Computed values

Crystal & Space group & Theory & Result \\
\hline
Pb$_4$TeSO$_{10}$ & Cm & DFT-r2SCAN & average distance between S and its 4 nearest neighbours 1.490 Å; average distance between Te and its 4 nearest neighbours 1.817 Å \\
Ag$_2$Ga$_2$S$_3$O & C2 & DFT-HSE06 & average distance between S and its 4 nearest neighbours 2.424 Å; average distance between O and its 4 nearest neighbours 2.190 Å \\
Ag$_3$TeSe$_2$SF & Cm & DFT-r2SCAN & average distance between S and its 4 nearest neighbours 2.473 Å; average distance between Se and its 4 nearest neighbours 2.610 Å \\
AuAlSeS & Cm & DFT-HSE06 & average distance between S and its 4 nearest neighbours 2.391 Å; average distance between Se and its 4 nearest neighbours 2.507 Å \\
Li$_2$MgSnS$_4$ & Pc & DFT-r2SCAN & average distance between S and its 4 nearest neighbours 2.436 Å \\
Cu$_2$Al$_2$Se$_2$TeS & P1 & DFT-r2SCAN & average distance between S and its 4 nearest neighbours 2.298 Å \\
ordered ZnTe$_{0.25}$S$_{0.25}$Se$_{0.5}$ & Pm & DFT-PBEsol & average distance between S and its 4 nearest neighbours 2.373 Å; average distance between Te and its 4 nearest neighbours 2.575 Å \\
Mg$_2$Zn$_3$S$_5$ & C2 & DFT-HSE06 & average distance between S and its 4 nearest neighbours 2.391 Å \\